Relaxed structures from a DFT study of a neutral S atom on Si's site in Br-covered Si(001)-2×1

They can include metastable forms and reference structures, such as a clean host or a free molecule. Learned potentials proposed many of the starting structures, and made any amorphous part.

A slab (Br16H32SSi223), relaxed in r2SCAN+rVV10 with the first 64 atoms held:
272
Lattice="15.3748 0 0 0 15.3748 0 0 0 32.5" pbc="T T F"
H 1.133 1.922 6
H 2.711 1.922 6
H 4.977 1.922 6
H 6.554 1.922 6
H 8.82 1.922 6
H 10.398 1.922 6
H 12.664 1.922 6
H 14.242 1.922 6
H 1.133 5.766 6
H 2.711 5.766 6
H 4.977 5.766 6
H 6.554 5.766 6
H 8.82 5.766 6
H 10.398 5.766 6
H 12.664 5.766 6
H 14.242 5.766 6
H 1.133 9.609 6
H 2.711 9.609 6
H 4.977 9.609 6
H 6.554 9.609 6
H 8.82 9.609 6
H 10.398 9.609 6
H 12.664 9.609 6
H 14.242 9.609 6
H 1.133 13.453 6
H 2.711 13.453 6
H 4.977 13.453 6
H 6.554 13.453 6
H 8.82 13.453 6
H 10.398 13.453 6
H 12.664 13.453 6
H 14.242 13.453 6
Si 0 1.922 6.968
Si 3.844 1.922 6.968
Si 7.687 1.922 6.968
Si 11.531 1.922 6.968
Si 0 5.766 6.968
Si 3.844 5.766 6.968
Si 7.687 5.766 6.968
Si 11.531 5.766 6.968
Si 0 9.609 6.968
Si 3.844 9.609 6.968
Si 7.687 9.609 6.968
Si 11.531 9.609 6.968
Si 0 13.453 6.968
Si 3.844 13.453 6.968
Si 7.687 13.453 6.968
Si 11.531 13.453 6.968
Si 0 0 8.327
Si 3.844 0 8.327
Si 7.687 0 8.327
Si 11.531 0 8.327
Si 0 3.844 8.327
Si 3.844 3.844 8.327
Si 7.687 3.844 8.327
Si 11.531 3.844 8.327
Si 0 7.687 8.327
Si 3.844 7.687 8.327
Si 7.687 7.687 8.327
Si 11.531 7.687 8.327
Si 0 11.531 8.327
Si 3.844 11.531 8.327
Si 7.687 11.531 8.327
Si 11.531 11.531 8.327
Si 5.766 0 9.687
Si 9.609 -0.001 9.681
Si 13.453 0 9.687
Si 1.922 3.843 9.682
Si 5.766 3.843 9.687
Si 9.609 3.843 9.681
Si 13.453 3.843 9.687
Si 1.922 7.688 9.682
Si 5.766 7.688 9.687
Si 9.609 7.688 9.681
Si 13.453 7.688 9.687
Si 1.923 11.533 9.682
Si 5.766 11.531 9.687
Si 9.609 11.532 9.681
Si 13.453 11.532 9.687
Si 1.923 15.373 9.682
Si 1.922 1.92 11.037
Si 5.765 1.921 11.048
Si 9.608 1.921 11.037
Si 13.453 1.921 11.047
Si 1.923 5.766 11.037
Si 5.765 5.766 11.047
Si 9.608 5.766 11.036
Si 13.454 5.766 11.047
Si 1.923 9.611 11.037
Si 5.765 9.61 11.048
Si 9.608 9.61 11.037
Si 13.453 9.61 11.047
Si 1.926 13.453 11.042
Si 5.766 13.453 11.049
Si 9.607 13.453 11.038
Si 13.454 13.453 11.048
Si 0.007 1.919 12.4
Si 3.838 1.921 12.402
Si 7.693 1.921 12.402
Si 11.524 1.921 12.399
Si 0.008 5.765 12.399
Si 3.838 5.766 12.402
Si 7.693 5.765 12.401
Si 11.524 5.766 12.398
Si 0.007 9.611 12.401
Si 3.838 9.61 12.401
Si 7.693 9.61 12.402
Si 11.524 9.611 12.399
Si 0.008 13.453 12.402
Si 3.843 13.453 12.409
Si 7.692 13.453 12.405
Si 11.523 13.453 12.399
Si 3.838 0.003 13.766
Si 7.694 0.001 13.765
Si 11.519 0 13.758
Si 0.014 3.842 13.756
Si 3.834 3.842 13.76
Si 7.694 3.843 13.759
Si 11.521 3.843 13.755
Si 0.014 7.688 13.756
Si 3.834 7.689 13.76
Si 7.694 7.687 13.76
Si 11.521 7.689 13.755
Si 0.011 11.532 13.762
Si 3.838 11.528 13.766
Si 7.694 11.53 13.765
Si 11.519 11.532 13.758
Si 0.011 15.373 13.762
Si 1.924 0 15.142
Si 5.768 0.007 15.112
Si 9.608 -0.001 15.14
Si 1.923 3.843 15.14
Si 5.764 3.843 15.101
Si 9.609 3.842 15.135
Si 13.454 3.84 15.089
Si 1.923 7.688 15.14
Si 5.764 7.688 15.101
Si 9.609 7.689 15.135
Si 13.454 7.691 15.089
Si 1.924 11.531 15.141
Si 5.768 11.524 15.112
Si 9.608 11.532 15.141
Si 13.45 11.535 15.096
Si 13.45 15.371 15.096
Si 13.455 1.919 16.44
Si 5.754 5.766 16.447
Si 13.463 5.766 16.431
Si 13.455 9.612 16.44
Si 1.927 1.922 16.508
Si 5.769 1.933 16.469
Si 9.608 1.923 16.506
Si 1.927 5.766 16.506
Si 9.608 5.766 16.498
Si 1.927 9.609 16.508
Si 5.769 9.598 16.469
Si 9.608 9.608 16.506
Si 1.921 13.453 16.509
Si 5.759 13.453 16.453
Si 9.605 13.453 16.51
Si 13.445 13.453 16.453
Si 11.562 1.914 17.827
Si 15.343 1.915 17.829
Si 3.872 5.766 17.849
Si 7.651 5.766 17.823
Si 11.57 5.766 17.811
Si 15.346 5.766 17.829
Si 11.562 9.617 17.827
Si 15.344 9.616 17.828
Si 3.869 13.453 17.845
Si 7.651 13.453 17.836
Si 11.553 13.453 17.847
Si 15.34 13.452 17.834
Si 3.872 1.932 17.852
Si 7.671 1.931 17.857
Si 3.872 9.599 17.852
Si 7.671 9.601 17.857
Si 3.881 0.004 19.201
Si 11.569 0.006 19.203
Si 11.612 3.848 19.171
Si 15.339 3.838 19.178
Si 3.895 3.852 19.219
Si 7.631 3.873 19.212
Si 3.895 7.679 19.219
Si 7.63 7.659 19.212
Si 11.612 7.683 19.171
Si 15.339 7.693 19.178
Si 3.882 11.527 19.201
Si 7.63 11.533 19.199
Si 11.57 11.525 19.203
Si 15.324 11.534 19.194
Si 7.63 15.373 19.199
Si 15.323 15.371 19.194
Si 9.643 3.842 20.407
Si 9.643 7.689 20.408
Si 1.912 0.002 20.463
Si 9.594 0.019 20.458
Si 1.91 3.848 20.465
Si 1.91 7.684 20.464
Si 1.913 11.53 20.463
Si 9.594 11.513 20.458
Si 13.45 0 20.647
Si 13.472 3.836 20.635
Si 13.472 7.695 20.635
Si 13.45 11.531 20.648
Si 5.756 0.006 20.651
Si 5.771 3.871 20.677
Si 5.771 7.66 20.677
Si 5.756 11.525 20.651
S 9.643 5.766 21.66
Si 1.903 1.924 21.789
Si 9.57 1.952 21.801
Si 1.85 5.766 21.793
Si 1.904 9.608 21.789
Si 9.569 9.579 21.801
Si 1.915 13.453 21.788
Si 9.607 13.453 21.784
Si 5.76 1.929 22.041
Si 13.447 1.924 22.037
Si 13.439 5.766 22.009
Si 5.76 9.602 22.042
Si 13.447 9.607 22.038
Si 5.751 13.453 22.034
Si 13.439 13.453 22.043
Si 5.806 5.765 22.101
Si 11.41 1.924 23.248
Si 3.725 5.765 23.206
Si 11.36 5.766 23.152
Si 11.409 9.608 23.248
Si 0.086 1.931 23.291
Si 3.734 1.925 23.267
Si 7.76 1.971 23.312
Si 0.05 5.766 23.323
Si 0.086 9.6 23.291
Si 3.734 9.606 23.268
Si 7.759 9.561 23.313
Si 0.087 13.453 23.272
Si 3.736 13.453 23.286
Si 7.774 13.453 23.255
Si 11.422 13.453 23.291
Si 6.976 5.765 24.158
Si 10.725 3.848 24.386
Si 10.724 7.684 24.386
Si 0.699 -0.001 24.484
Si 3.113 0.007 24.488
Si 8.374 0.006 24.464
Si 10.785 0.014 24.481
Si 0.733 3.843 24.513
Si 3.15 3.863 24.46
Si 0.733 7.688 24.513
Si 3.151 7.667 24.46
Si 0.699 11.532 24.484
Si 3.113 11.525 24.488
Si 8.373 11.526 24.464
Si 10.784 11.519 24.482
Si 8.32 3.888 24.583
Si 8.32 7.643 24.583
Br 11.797 3.956 26.329
Br 11.798 7.576 26.328
Br 3.988 3.844 26.515
Br 3.987 7.688 26.516
Br 7.598 11.588 26.542
Br 7.599 15.319 26.542
Br 3.815 0.008 26.594
Br 11.496 0.051 26.584
Br 0.115 3.829 26.647
Br 0.115 7.702 26.647
Br 3.814 11.525 26.594
Br 11.495 11.481 26.585
Br 15.315 11.539 26.571
Br 15.316 15.367 26.571
Br 8.048 3.592 26.79
Br 8.047 7.938 26.79

A slab (Br16H32SSi223), relaxed in r2SCAN+rVV10 with the first 64 atoms held:
272
Lattice="15.3748 0 0 0 15.3748 0 0 0 32.5" pbc="T T F"
H 1.133 1.922 6
H 2.711 1.922 6
H 4.977 1.922 6
H 6.554 1.922 6
H 8.82 1.922 6
H 10.398 1.922 6
H 12.664 1.922 6
H 14.242 1.922 6
H 1.133 5.766 6
H 2.711 5.766 6
H 4.977 5.766 6
H 6.554 5.766 6
H 8.82 5.766 6
H 10.398 5.766 6
H 12.664 5.766 6
H 14.242 5.766 6
H 1.133 9.609 6
H 2.711 9.609 6
H 4.977 9.609 6
H 6.554 9.609 6
H 8.82 9.609 6
H 10.398 9.609 6
H 12.664 9.609 6
H 14.242 9.609 6
H 1.133 13.453 6
H 2.711 13.453 6
H 4.977 13.453 6
H 6.554 13.453 6
H 8.82 13.453 6
H 10.398 13.453 6
H 12.664 13.453 6
H 14.242 13.453 6
Si 0 1.922 6.968
Si 3.844 1.922 6.968
Si 7.687 1.922 6.968
Si 11.531 1.922 6.968
Si 0 5.766 6.968
Si 3.844 5.766 6.968
Si 7.687 5.766 6.968
Si 11.531 5.766 6.968
Si 0 9.609 6.968
Si 3.844 9.609 6.968
Si 7.687 9.609 6.968
Si 11.531 9.609 6.968
Si 0 13.453 6.968
Si 3.844 13.453 6.968
Si 7.687 13.453 6.968
Si 11.531 13.453 6.968
Si 0 0 8.327
Si 3.844 0 8.327
Si 7.687 0 8.327
Si 11.531 0 8.327
Si 0 3.844 8.327
Si 3.844 3.844 8.327
Si 7.687 3.844 8.327
Si 11.531 3.844 8.327
Si 0 7.687 8.327
Si 3.844 7.687 8.327
Si 7.687 7.687 8.327
Si 11.531 7.687 8.327
Si 0 11.531 8.327
Si 3.844 11.531 8.327
Si 7.687 11.531 8.327
Si 11.531 11.531 8.327
Si 1.921 0 9.681
Si 5.766 0 9.686
Si 9.61 0 9.681
Si 13.453 0.001 9.685
Si 1.922 3.843 9.681
Si 5.766 3.843 9.687
Si 9.61 3.843 9.681
Si 13.453 3.844 9.688
Si 1.922 7.687 9.682
Si 5.766 7.687 9.687
Si 9.609 7.687 9.682
Si 13.453 7.687 9.688
Si 1.922 11.531 9.682
Si 5.766 11.532 9.687
Si 9.61 11.531 9.682
Si 13.453 11.531 9.688
Si 1.921 1.921 11.038
Si 5.766 1.921 11.048
Si 9.61 1.921 11.038
Si 13.453 1.921 11.047
Si 1.921 5.765 11.038
Si 5.766 5.765 11.048
Si 9.61 5.765 11.038
Si 13.453 5.766 11.049
Si 1.921 9.609 11.038
Si 5.766 9.61 11.048
Si 9.61 9.609 11.038
Si 13.453 9.609 11.049
Si 1.92 13.453 11.037
Si 5.765 13.454 11.048
Si 9.61 13.453 11.037
Si 13.452 13.455 11.045
Si 0.005 1.921 12.402
Si 3.837 1.921 12.401
Si 7.695 1.92 12.401
Si 11.527 1.922 12.402
Si 0.006 5.765 12.403
Si 3.837 5.765 12.401
Si 7.694 5.764 12.401
Si 11.525 5.766 12.403
Si 0.006 9.608 12.403
Si 3.837 9.61 12.401
Si 7.694 9.609 12.401
Si 11.525 9.609 12.403
Si 0.003 13.454 12.4
Si 3.836 13.454 12.4
Si 7.695 13.454 12.4
Si 11.527 13.455 12.401
Si 0.01 -0.001 13.762
Si 3.833 0 13.761
Si 7.698 -0.001 13.761
Si 11.522 0.001 13.762
Si 0.008 3.842 13.761
Si 3.832 3.842 13.758
Si 7.699 3.841 13.759
Si 11.523 3.843 13.761
Si 0.011 7.686 13.763
Si 3.833 7.687 13.758
Si 7.698 7.687 13.758
Si 11.52 7.687 13.763
Si 0.006 11.533 13.758
Si 3.831 11.533 13.758
Si 7.699 11.532 13.757
Si 11.524 11.533 13.759
Si 1.922 0 15.142
Si 5.766 0 15.098
Si 9.609 0 15.142
Si 13.453 -0.001 15.101
Si 1.921 3.841 15.14
Si 5.766 3.837 15.094
Si 9.61 3.84 15.14
Si 13.453 3.844 15.102
Si 1.924 7.687 15.143
Si 5.766 7.687 15.094
Si 9.607 7.686 15.143
Si 13.453 7.686 15.102
Si 1.918 11.535 15.135
Si 5.766 11.537 15.092
Si 9.612 11.534 15.135
Si 13.453 11.529 15.102
Si 5.766 5.759 16.439
Si 5.765 9.615 16.436
Si 5.765 13.453 16.45
Si 1.923 1.921 16.511
Si 5.766 1.921 16.451
Si 9.608 1.921 16.511
Si 13.453 1.922 16.453
Si 1.922 5.765 16.511
Si 9.61 5.765 16.511
Si 13.453 5.766 16.456
Si 1.918 9.612 16.505
Si 9.612 9.611 16.505
Si 13.453 9.606 16.456
Si 1.922 13.453 16.508
Si 9.609 13.452 16.509
Si 13.453 13.451 16.452
Si 3.876 1.921 17.841
Si 7.655 1.921 17.84
Si 11.561 1.92 17.841
Si 15.345 1.921 17.841
Si 3.881 5.753 17.827
Si 7.651 5.753 17.827
Si 11.56 5.763 17.844
Si 15.347 5.764 17.845
Si 3.877 9.626 17.82
Si 7.653 9.625 17.821
Si 11.558 9.605 17.844
Si 15.347 9.606 17.843
Si 11.561 13.45 17.839
Si 3.875 13.455 17.838
Si 7.656 13.455 17.839
Si 15.345 13.451 17.84
Si 3.819 7.693 19.109
Si 7.712 7.692 19.109
Si 3.891 0 19.201
Si 7.64 -0.001 19.201
Si 3.894 3.843 19.199
Si 7.637 3.844 19.198
Si 11.575 3.841 19.203
Si 15.33 3.842 19.203
Si 11.566 7.683 19.204
Si 15.339 7.685 19.204
Si 3.891 11.532 19.194
Si 7.64 11.532 19.195
Si 11.576 11.528 19.2
Si 15.33 11.529 19.2
Si 11.576 15.372 19.198
Si 15.33 15.373 19.198
Si 1.922 0 20.463
Si 9.609 -0.001 20.463
Si 1.925 3.845 20.465
Si 9.605 3.844 20.465
Si 1.937 7.685 20.471
Si 9.593 7.683 20.471
Si 1.924 11.527 20.462
Si 9.607 11.526 20.462
S 5.764 7.689 20.633
Si 5.765 11.514 20.644
Si 13.453 15.37 20.647
Si 13.453 3.841 20.653
Si 5.766 3.853 20.653
Si 13.453 7.683 20.652
Si 13.453 11.527 20.651
Si 5.766 15.37 20.653
Si 1.924 1.922 21.792
Si 9.609 1.921 21.792
Si 1.925 5.764 21.798
Si 9.606 5.763 21.799
Si 1.923 9.606 21.793
Si 9.609 9.605 21.792
Si 1.922 13.45 21.788
Si 9.607 13.449 21.788
Si 5.767 1.929 22.044
Si 13.453 1.914 22.04
Si 13.453 5.763 22.046
Si 13.453 9.604 22.043
Si 5.764 13.435 22.04
Si 13.452 13.449 22.042
Si 5.767 9.678 22.117
Si 5.765 5.664 22.153
Si 0.096 1.916 23.279
Si 3.749 1.923 23.282
Si 7.784 1.921 23.282
Si 11.436 1.916 23.279
Si 0.097 5.76 23.286
Si 3.734 5.759 23.304
Si 7.796 5.757 23.305
Si 11.434 5.76 23.286
Si 0.097 9.602 23.283
Si 3.74 9.596 23.29
Si 7.793 9.594 23.289
Si 11.434 9.602 23.283
Si 0.098 13.447 23.279
Si 3.747 13.445 23.277
Si 7.782 13.443 23.277
Si 11.432 13.447 23.278
Si 0.705 3.833 24.501
Si 3.115 3.832 24.506
Si 8.417 3.83 24.506
Si 10.827 3.833 24.501
Si 0.709 7.682 24.503
Si 3.118 7.681 24.507
Si 8.414 7.679 24.508
Si 10.823 7.682 24.503
Si 0.712 11.526 24.493
Si 3.125 11.528 24.492
Si 8.404 11.526 24.491
Si 10.817 11.526 24.493
Si 0.718 15.369 24.488
Si 3.131 15.37 24.485
Si 8.4 15.368 24.485
Si 10.813 15.369 24.488
Br 3.854 3.835 26.6
Br 7.678 3.833 26.6
Br 11.569 3.84 26.594
Br 15.337 3.843 26.594
Br 3.862 7.687 26.599
Br 7.671 7.686 26.6
Br 11.562 7.685 26.598
Br 15.346 7.687 26.599
Br 3.863 11.524 26.586
Br 7.664 11.523 26.584
Br 11.552 11.526 26.589
Br 15.351 11.528 26.589
Br 3.864 15.367 26.582
Br 7.667 15.366 26.582
Br 11.546 15.369 26.584
Br 15.36 15.372 26.584

A slab (Br16H32SSi223), relaxed in r2SCAN+rVV10 with the first 64 atoms held:
272
Lattice="15.3748 0 0 0 15.3748 0 0 0 32.5" pbc="T T F"
H 1.133 1.922 6
H 2.711 1.922 6
H 4.977 1.922 6
H 6.554 1.922 6
H 8.82 1.922 6
H 10.398 1.922 6
H 12.664 1.922 6
H 14.242 1.922 6
H 1.133 5.766 6
H 2.711 5.766 6
H 4.977 5.766 6
H 6.554 5.766 6
H 8.82 5.766 6
H 10.398 5.766 6
H 12.664 5.766 6
H 14.242 5.766 6
H 1.133 9.609 6
H 2.711 9.609 6
H 4.977 9.609 6
H 6.554 9.609 6
H 8.82 9.609 6
H 10.398 9.609 6
H 12.664 9.609 6
H 14.242 9.609 6
H 1.133 13.453 6
H 2.711 13.453 6
H 4.977 13.453 6
H 6.554 13.453 6
H 8.82 13.453 6
H 10.398 13.453 6
H 12.664 13.453 6
H 14.242 13.453 6
Si 0 1.922 6.968
Si 3.844 1.922 6.968
Si 7.687 1.922 6.968
Si 11.531 1.922 6.968
Si 0 5.766 6.968
Si 3.844 5.766 6.968
Si 7.687 5.766 6.968
Si 11.531 5.766 6.968
Si 0 9.609 6.968
Si 3.844 9.609 6.968
Si 7.687 9.609 6.968
Si 11.531 9.609 6.968
Si 0 13.453 6.968
Si 3.844 13.453 6.968
Si 7.687 13.453 6.968
Si 11.531 13.453 6.968
Si 0 0 8.327
Si 3.844 0 8.327
Si 7.687 0 8.327
Si 11.531 0 8.327
Si 0 3.844 8.327
Si 3.844 3.844 8.327
Si 7.687 3.844 8.327
Si 11.531 3.844 8.327
Si 0 7.687 8.327
Si 3.844 7.687 8.327
Si 7.687 7.687 8.327
Si 11.531 7.687 8.327
Si 0 11.531 8.327
Si 3.844 11.531 8.327
Si 7.687 11.531 8.327
Si 11.531 11.531 8.327
Si 1.922 0 9.681
Si 5.765 0 9.687
Si 9.609 0 9.681
Si 13.453 0 9.687
Si 1.922 3.845 9.682
Si 5.765 3.844 9.687
Si 9.609 3.843 9.681
Si 13.453 3.844 9.687
Si 1.922 7.688 9.681
Si 5.766 7.687 9.687
Si 9.609 7.687 9.681
Si 13.453 7.688 9.687
Si 1.922 11.53 9.681
Si 5.765 11.531 9.687
Si 9.609 11.531 9.681
Si 13.453 11.531 9.687
Si 1.922 1.923 11.036
Si 5.765 1.922 11.047
Si 9.609 1.922 11.037
Si 13.454 1.922 11.047
Si 1.922 5.767 11.039
Si 5.765 5.766 11.049
Si 9.609 5.765 11.037
Si 13.453 5.766 11.048
Si 1.922 9.608 11.039
Si 5.766 9.609 11.049
Si 9.609 9.61 11.037
Si 13.453 9.609 11.049
Si 1.921 13.452 11.037
Si 5.765 13.453 11.048
Si 9.609 13.453 11.037
Si 13.454 13.452 11.048
Si 0.008 1.923 12.401
Si 3.837 1.924 12.401
Si 7.693 1.922 12.4
Si 11.526 1.922 12.4
Si 0.005 5.767 12.403
Si 3.838 5.767 12.403
Si 7.694 5.765 12.401
Si 11.524 5.766 12.401
Si 0.006 9.608 12.403
Si 3.838 9.609 12.403
Si 7.695 9.609 12.401
Si 11.524 9.609 12.401
Si 0.007 13.45 12.402
Si 3.837 13.451 12.402
Si 7.693 13.453 12.4
Si 11.525 13.453 12.4
Si 0.011 0 13.757
Si 3.832 0 13.757
Si 7.697 0 13.758
Si 11.521 0 13.758
Si 0.01 3.845 13.761
Si 3.834 3.846 13.762
Si 7.696 3.843 13.758
Si 11.523 3.843 13.758
Si 0.008 7.687 13.764
Si 3.836 7.688 13.764
Si 7.698 7.687 13.76
Si 11.52 7.688 13.76
Si 0.009 11.529 13.763
Si 3.835 11.529 13.763
Si 7.696 11.531 13.758
Si 11.522 11.531 13.759
Si 1.922 0 15.138
Si 5.764 0 15.092
Si 9.609 0 15.135
Si 13.455 0 15.092
Si 1.922 3.845 15.141
Si 5.768 3.846 15.099
Si 9.61 3.84 15.135
Si 13.451 3.846 15.099
Si 1.922 7.688 15.142
Si 5.77 7.688 15.103
Si 9.609 7.687 15.141
Si 13.448 7.688 15.103
Si 1.922 11.53 15.142
Si 5.768 11.528 15.101
Si 9.609 11.534 15.136
Si 13.45 11.528 15.101
Si 5.763 1.921 16.442
Si 13.456 1.92 16.442
Si 5.763 13.455 16.443
Si 13.455 13.454 16.443
Si 1.922 1.922 16.506
Si 9.609 1.921 16.504
Si 1.923 5.767 16.511
Si 5.772 5.772 16.458
Si 9.61 5.759 16.503
Si 13.448 5.771 16.457
Si 1.921 9.609 16.511
Si 5.772 9.604 16.459
Si 9.609 9.614 16.505
Si 13.445 9.603 16.46
Si 1.922 13.454 16.506
Si 9.609 13.454 16.505
Si 3.875 1.921 17.834
Si 7.653 1.915 17.827
Si 11.566 1.915 17.827
Si 15.343 1.921 17.835
Si 3.878 5.767 17.841
Si 7.671 5.755 17.843
Si 11.549 5.755 17.842
Si 15.341 5.765 17.84
Si 3.877 9.611 17.841
Si 7.671 9.617 17.846
Si 11.546 9.618 17.846
Si 15.34 9.609 17.841
Si 3.875 13.455 17.835
Si 7.653 13.459 17.829
Si 11.565 13.459 17.829
Si 15.343 13.454 17.835
Si 3.889 0.001 19.194
Si 7.639 0 19.19
Si 11.579 0.001 19.19
Si 15.329 0.001 19.194
Si 3.888 3.843 19.194
Si 7.637 3.831 19.186
Si 11.582 3.832 19.186
Si 15.331 3.842 19.194
Si 3.897 7.689 19.196
Si 7.571 7.685 19.158
Si 11.648 7.684 19.157
Si 15.321 7.687 19.196
Si 3.887 11.534 19.195
Si 7.638 11.542 19.188
Si 11.58 11.543 19.188
Si 15.33 11.533 19.195
Si 9.609 0.003 20.445
Si 9.61 3.828 20.427
Si 9.608 11.553 20.432
Si 1.922 0 20.46
Si 1.922 3.843 20.462
Si 1.922 7.688 20.463
S 9.609 7.684 20.46
Si 1.921 11.533 20.462
Si 5.765 0.001 20.642
Si 13.453 0.002 20.642
Si 5.764 3.842 20.641
Si 13.455 3.842 20.642
Si 5.764 11.535 20.643
Si 13.454 11.535 20.642
Si 5.762 7.689 20.666
Si 13.456 7.688 20.665
Si 1.922 1.921 21.789
Si 9.611 1.926 21.772
Si 9.609 5.669 21.809
Si 1.922 5.765 21.788
Si 1.921 9.611 21.788
Si 9.608 9.726 21.827
Si 1.921 13.454 21.789
Si 9.608 13.457 21.775
Si 5.766 1.922 22.036
Si 13.452 1.923 22.036
Si 5.755 5.762 22.038
Si 13.462 5.762 22.04
Si 5.756 9.615 22.041
Si 13.462 9.615 22.039
Si 5.766 13.455 22.037
Si 13.452 13.455 22.037
Si 0.095 1.923 23.277
Si 3.749 1.922 23.278
Si 7.79 1.932 23.262
Si 11.429 1.931 23.263
Si 0.101 5.765 23.283
Si 3.743 5.765 23.283
Si 7.777 5.776 23.259
Si 11.441 5.774 23.26
Si 0.101 9.612 23.283
Si 3.742 9.612 23.282
Si 7.774 9.609 23.268
Si 11.444 9.607 23.265
Si 7.789 13.45 23.265
Si 11.428 13.449 23.264
Si 0.095 13.454 23.278
Si 3.748 13.454 23.277
Si 0.715 0.001 24.488
Si 3.129 0.001 24.488
Si 8.403 0.005 24.471
Si 10.815 0.003 24.471
Si 0.716 3.841 24.492
Si 3.128 3.841 24.492
Si 8.409 3.86 24.466
Si 10.807 3.858 24.465
Si 0.715 7.688 24.492
Si 3.128 7.688 24.492
Si 8.402 7.691 24.472
Si 10.815 7.689 24.471
Si 0.715 11.536 24.492
Si 3.127 11.535 24.492
Si 8.411 11.525 24.47
Si 10.808 11.524 24.47
Br 3.86 -0.001 26.584
Br 7.67 0.01 26.567
Br 11.549 0.007 26.567
Br 15.358 0 26.585
Br 3.857 3.842 26.589
Br 11.561 3.849 26.561
Br 15.359 3.843 26.588
Br 7.652 3.852 26.561
Br 3.863 7.687 26.587
Br 7.673 7.692 26.567
Br 11.546 7.69 26.566
Br 15.356 7.687 26.588
Br 3.859 11.532 26.588
Br 7.656 11.545 26.567
Br 11.567 11.54 26.565
Br 15.361 11.532 26.589
